Formula	System	Theory	Remark	0 K thermochemical limit for the reaction [eV]
capture of a free electron by vapor-phase TaCl3(NH2) with dissociation to TaCl3⁻ + NH2	-	r2SCAN-D4//ωB97X-D3(BJ)	not checked against measurements; a ground state's spin is unsure	2.70
gas-phase electron-impact dissociative ionization ZnCl2(OH2) + e⁻ → H2O⁺ + ZnCl2 + 2e⁻	-	PBE0-D3(BJ)//ωB97X-D3(BJ)	not checked against measurements	12.93
gas-phase dissociative electron attachment e⁻ + PH2(NEt2) → PH(NEt2)⁻ + H	-	PBE0-D3(BJ)//ωB97X-D3(BJ)	not checked against measurements	2.31
gas-phase ion-pair formation e⁻ + ZnMe(SiH3) → Zn(SiH3)⁺ + CH3⁻ + e⁻	-	B2GP-PLYP-D3(BJ)//ωB97X-D3(BJ)	not checked against measurements	9.77
gas-phase EI fragmentation pathway Mo(CO)6 + e⁻ → [Mo(CO)5]⁺ + CO + 2e⁻	-	r2SCAN-D4//ωB97X-D3(BJ)	not checked against measurements	10.24
F atom elimination from SnFCl upon gas-phase electron capture to leave the SnCl⁻ anion	-	ωB97M-V//ωB97X-D3(BJ)	not checked against measurements	3.77
gas-phase dissociative ionization e⁻ + Hacac → CH3C(CH)OH + CH3CO⁺ + 2 e⁻	parent molecule: acetylacetone (enol)	B2GP-PLYP-D3(BJ)//ωB97X-D3(BJ)	this method's mean absolute error is over its lab check's limit	11.61
gas-phase dissociative ionization e⁻ + GaMe2(tBu) → GaMe2⁺ + tBu + 2 e⁻	-	r2SCAN-D4//ωB97X-D3(BJ)	not checked against measurements	8.42
formation of the CO⁺/InF3⁻ ion pair in electron collisions with free InF3(CO) molecules	-	ωB97M-V//ωB97X-D3(BJ)	not checked against measurements	12.21
the gas-phase ion-pair formation e⁻ + In(AsH3) → In⁻ + AsH3⁺ + e⁻	-	B2GP-PLYP-D3(BJ)//ωB97X-D3(BJ)	not checked against measurements; an atom's spin-orbit lowering may be too small	9.53
gas-phase dissociative ionization e⁻ + TaMeCl4 → TaCl4⁺ + CH3 + 2 e⁻	-	B2GP-PLYP-D3(BJ)//ωB97X-D3(BJ)	not checked against measurements	9.41
the gas-phase dissociative ionization e⁻ + P(O)H → PH + O⁺ + 2 e⁻	-	r2SCAN-D4//ωB97X-D3(BJ)	not checked against measurements	19.36
gas-phase dissociative electron attachment e⁻ + NEtMe2 → CH3N(CH2)CH2CH3 + H⁻	parent molecule: ethyldimethylamine	CCSD(T)//ωB97X-D3(BJ)	not checked against measurements	3.20
gas-phase dissociative ionization e⁻ + Te(OH)(OiPr) → Te(OH) + OiPr⁺ (rearranged) + 2 e⁻	-	B2GP-PLYP-D3(BJ)//ωB97X-D3(BJ)	not checked against measurements	8.08
gas-phase dissociative ionization e⁻ + AsH2Me → AsHMe + H⁺ + 2 e⁻	-	PBE0-D3(BJ)//ωB97X-D3(BJ)	not checked against measurements	16.63
gas-phase dissociative ionization e⁻ + HfCl3(NEt2) → HfCl3⁺ + NEt2 + 2 e⁻	-	ωB97M-V//ωB97X-D3(BJ)	not checked against measurements	12.00
gas-phase dissociative electron attachment e⁻ + RhCp(CO)(PH3) → RhCp(PH3)⁻ + CO	-	PBE0-D3(BJ)//ωB97X-D3(BJ)	not checked against measurements	1.61
gas-phase ion-pair dissociation e⁻ + PH(CF3) → P(CF3)⁺ (rearranged) + H⁻ + e⁻	-	PBE0-D3(BJ)//ωB97X-D3(BJ)	not checked against measurements	10.81
O⁻ + W(NH2)⁺ ion-pair channel of gas-phase WO(NH2) under electron impact	-	r2SCAN-D4//ωB97X-D3(BJ)	not checked against measurements	12.86
reaction SiHCl2Br(g) + e⁻ → SiHClBr(g) + Cl⁻(g)	-	r2SCAN-D4//ωB97X-D3(BJ)	not checked against measurements	0.97
the gas-phase ion-pair formation e⁻ + BMeF → BF⁺ + CH3⁻ + e⁻	-	ωB97M-V//ωB97X-D3(BJ)	not checked against measurements	13.08
gas-phase dissociative electron attachment e⁻ + P(OMe)3 → P(OMe)2⁻ + OCH3	-	r2SCAN-D4//ωB97X-D3(BJ)	not checked against measurements	3.19
the gas-phase dissociative ionization e⁻ + GeMe(CF3) → Ge(CF3) + CH3⁺ + 2 e⁻	-	B2GP-PLYP-D3(BJ)//ωB97X-D3(BJ)	not checked against measurements	12.56
gas-phase dissociative electron attachment e⁻ + Rh(dmae)2 → Rh(dmae)⁻ + dmae	dmae: 2-dimethylaminoethoxo	B2GP-PLYP-D3(BJ)//ωB97X-D3(BJ)	not checked against measurements; a ground state's spin is unsure	4.66